Simulation summary

compound; symmetry; system; functional; density of states within about 0.4 eV of the Fermi energy [states/eV per atom]
Pd₆SrSb₄; P6̄m2; neutral Pd vacancy (11-fold site), supercell size: 33 atoms; LAK; 0.437